Calculated properties

According to r²SCAN with half a core hole, an O atom (neighbours Ga at 1.89 Å (which has 5 O), In at 2.16 Å (5 O), In at 2.26 Å (5 O), In at 2.26 Å (6 O)) in a-InGaZnO4 (low density, 5.24 g/cc) (melt-quench model no. 6, without defects, 1 eV smearing, energy calibration from the experimental ZnO peak position) (remark: such values missed their lab check; a learned potential made the glass) has an onset of the O K-edge absorption (where the cross-section reaches 0.25 Mb) of 531.91 eV, a centroid of the O K-edge absorption (over 528 to 548 eV) of 538.62 eV, a peak energy of the O K-edge absorption (1st of 2 peaks) of 534.7 eV and a peak energy of the O K-edge absorption (2nd of 2 peaks) of 537.3 eV.
According to r²SCAN with a full core hole, an O atom (neighbours In at 2.05 Å (which has 5 O), In at 2.13 Å (6 O), In at 2.17 Å (6 O)) in amorphous ternary oxide containing indium and gallium in a mole ratio of 2 to 1 (melt-quench model no. 6, without defects, 1 eV smearing, energy calibration from the experimental ZnO peak position) (remark: such values missed their lab check; a learned potential made the glass) has an onset of the O K-edge absorption (where the cross-section reaches 0.25 Mb) of 531.38 eV, a centroid of the O K-edge absorption (over 528 to 548 eV) of 538.04 eV, a peak energy of the O K-edge absorption (1st of 2 peaks) of 533.2 eV and a peak energy of the O K-edge absorption (2nd of 2 peaks) of 538.5 eV.